a study of an altermagnet's splitting in HSE06 (with r2SCAN's k-mesh correction) gives LaCrOTe₂ in Pnma (remark: from a coarse k-mesh) a mean altermagnetic splitting in HSE06 of 0.049 eV. a study of an altermagnet's splitting in HSE06 (with r2SCAN's k-mesh correction) gives Ca₂ScRuO₆ in P2₁/c (remark: from a coarse k-mesh) a mean altermagnetic splitting in HSE06 of 0.026 eV. a test of r2SCAN+U's magnetic order (no splitting calculated) gives Ba₂NiTeO₆ in R3̄m a mean altermagnetic splitting in HSE06 of 0.000 eV. hybrid DFT (HSE06) predicts that 6H-CsMnF₃ has a mean altermagnetic splitting in HSE06 of 0.000 eV. a test of r2SCAN's magnetic order (no splitting calculated) gives beta-Cu₂P₂O₇ a mean altermagnetic splitting in HSE06 of 0.000 eV. a study of an altermagnet's splitting in HSE06 (with r2SCAN+rVV10's k-mesh correction) predicts that NaTaF₄ in P2₁/c has a mean altermagnetic splitting in HSE06 of 0.007 eV. a study of an altermagnet's splitting in HSE06 (with PBEsol's k-mesh correction) gives Li2CoS2 in I212121 (remark: from a coarse k-mesh) a mean altermagnetic splitting in HSE06 of 0.036 eV. a study of an altermagnet's splitting in HSE06 (with r2SCAN+rVV10's k-mesh correction) predicts that RbLiMn2P2 in P4mm (remark: from a coarse k-mesh) has a mean altermagnetic splitting in HSE06 of 0.097 eV. a test of r2SCAN+U's magnetic order (no splitting calculated) gives CrWO₄ in I4₁md a mean altermagnetic splitting in HSE06 of 0.000 eV. a study of an altermagnet's splitting in HSE06 (with r2SCAN's k-mesh correction) gives KAgIrF₇ in C2/c (remark: from a coarse k-mesh) a mean altermagnetic splitting in HSE06 of 0.035 eV. a test of r2SCAN's magnetic order (no splitting calculated) gives Na₃RuO₄ in C2/m a mean altermagnetic splitting in HSE06 of 0.000 eV. a test of r2SCAN's magnetic order (no splitting calculated) gives CsFeF₃ in P4/mmm a mean altermagnetic splitting in HSE06 of 0.000 eV.